First-principles data

At the HSEsol level, orthorhombic lanthanum dititanate (No. 36) (-1.5% equibiaxial strain in (010)) shows a calculated direct gap E_g,dir of 4.442 eV. Measurements on unstrained La2Ti2O7 (monoclinic perovskite, P21) find a band gap of 3.8 eV. At the GGA-PBEsol level, a two-dimensional structure of SbNbC2 shows a calculated band gap E_g of 0.76 eV. At the r²SCAN level, ordered Hg0.5Zn0.5Se (No. 156) shows a ΔH_f of -0.51 eV atom⁻¹. At the WC level, Ge2N2O (No. 9) (+1% axial strain in the [010] direction) shows a hole effective mass m_h* harmonically averaged over directions of 1.944 m0. According to r²SCAN, NaPb3 (No. 123) (-1.5% equibiaxial strain in (110)) has a lattice parameter a of 4.853 Å, a c-axis length of 4.931 Å, a density ρ of 9.225 g/cc, a mean nearest-neighbor separation of 3.365 Å, a d_min(Na–first shell) of 3.365 Å and a longest Na–X distance (X = first-shell neighbor) of 3.496 Å. According to PET-OMAD-S+D3(BJ) (machine-learned potential), Cu3VSe2S2 (No. 35) (-1.2% equibiaxial strain in (010)) has an average volume per atom of 18.4 A^3/atom. According to GGA-PBE, Hf3Si3N8 (No. 174) has a relative permittivity ε_r (electronic contribution, averaged over directions) of 5.479, a long-wavelength refractive index n_∞ averaged over polarisation directions of 2.341 and a birefringence (n_e − n_o) of 0.068. According to LDA, Ca4AsBiO (I4mm) has a lowest zone-center optical phonon frequency (negative if imaginary) of 76.14 1/cm.